Computed values

When La2MgAg4Ga3 [P-4m2] is calculated with r2SCAN, the mean Bader basin volume (La) is 24.0 Å³, the mean Bader basin volume (Mg) is 7.5 Å³, the mean Bader basin volume (Ag) is 25.2 Å³ and the mean Bader basin volume (Ga) is 20.3 Å³.
We ran r²SCAN+rVV10 on Zn2(BO3)(OH)·H2O [P1] and found that its formation energy is -1.6 eV per atom.
We ran r2SCAN on Ca2NbNi3As4 [P-4m2] and found that its plasma frequency is 3.06 eV, its rms Fermi velocity is 3.48 ×10⁵ m/s, its resistivity times mean free path is 20.3 ×10⁻¹⁶ Ω m², its lowest plasma frequency is 1.63 eV, its highest plasma frequency is 3.56 eV and its resistivity times mean free path along best axis is 15.4 ×10⁻¹⁶ Ω m².
We ran r2SCAN on allabogdanite (Fe2P) [Pnma] and found that its resistivity times mean free path along worst axis is 55.0 ×10⁻¹⁶ Ω m² and its spin polarisation of current is 36 %.
When Sc7NBr12 [R-3] is calculated with r²SCAN+rVV10, the shear modulus is 23.7 GPa, the Young's modulus is 57.0 GPa, the Poisson ratio is 0.20, the density is 4.40 g/cm³, the hydrostatic bulk modulus is 32.0 GPa and the universal anisotropy index is 0.01.
When Ca2Au3Zn4Ge [P-4m2] is calculated with r2SCAN, the permittivity at 633 nm (ε1) is -16 and the permittivity at 633 nm (ε2) is 20.
When LaMg2GeN [Cmcm] is calculated with r2SCAN, the permittivity at 633 nm (ε1) is 17 and the permittivity at 633 nm (ε2) is 13.
We ran r2SCAN on Ni8BP2 [C2/m] and found that its shear modulus is 51.9 GPa, its Young's modulus is 145 GPa, its Poisson ratio is 0.39, its density is 8.11 g/cm³, its hydrostatic bulk modulus is 220 GPa and its universal anisotropy index is 1.3.
We ran r²SCAN+rVV10 on SBr3Cl [Pmn21] and found that its volume is 32 Å³ per atom.
When K2InVCl6 [P-1] is calculated with r²SCAN+U+rVV10, the electron mass (along a) is 1.3 m_e.
When MnAu2F8 [P-1] is calculated with r²SCAN+U+rVV10, the computed least direct gap is 0.72 eV and the computed band gap with spin-orbit coupling is 0.56 eV.
We ran r2SCAN on Pd6AuIn2 [C2/m] and found that its absorption of a small sphere in water (400 to 700 nm) is 24 μm²/μm³ and its absorption of a small sphere in water (700 to 1350 nm) is 5.2 μm²/μm³.